[r2SCAN] Zr5CSb3 (Pnma): average volume per atom = 28 Å3/atom
[r2SCAN] Lu15In4TiN20 (R3m), H in an interstitial position (H_i): H binding energy (one added atom) = -0.92 eV, volume change on inserting one H atom = 5.9 Å³, change in the cell's net magnetic moment due to a single hydrogen interstitial = 0.00 μB
[r2SCAN] (10-10)-oriented Sc3Hf2Ge3 surface (P6_3/mcm) (remark: on the Sc side of (10−10), C next to Sc, H to Hf and Sc): r2SCAN dissociative adsorption energy of CH4 (adjacent fragments) = -1.48 eV
[r2SCAN] ZrBe2 (P6/mmm): bulk modulus B = 123 GPa
[r2SCAN] CsMg3PTe2 (P4_2/mmc): modulus of rigidity (G) = 8 GPa, Young's modulus = 23 GPa
[r²SCAN with independent particles and HSE06's gap, at 193 nm] CaAl2ThO6 (Pmn21), gap: HSE06, wavelength: 193, thickness: 500: n at 193 nm (for ħω < direct E_g) = 2.35, Δn at 193 nm (for hν < direct E_g) = 0.009
[r2SCAN] BaLa3Al4O12 (Im-3m), neutral vacancy on the O sublattice (VO), at the O-rich extreme: formation energy = 0.3 eV
[vdW-DF3-opt2] alpha-GeTe (R3m): enthalpy of formation = -0.1 eV per atom; vs observed: formation enthalpy = -7.8 kcal/mol (298 K)
[r2SCAN] CoNi2Os2Pt4 (I4/mmm): mass density = 18.12 g cm⁻³, E_hull (compound itself excluded from the hull) = 58 meV/atom, cohesive energy E_c = 5.94 eV per atom, density of states at the Fermi level = 1.02 per eV per atom
[PBEsol] Nb6O (C2/m): mass density = 8.50 g cm⁻³, E_hull (compound itself excluded from the hull) = 29 meV/atom, density of states at the Fermi level = 0.63 per eV per atom
[r2SCAN] MgCdSi2P4 (I-4): net magnetization = 0.0 μB per atom
[HSE06+D3] GeAsS3F (C2/m): average volume per atom = 22 Å3/atom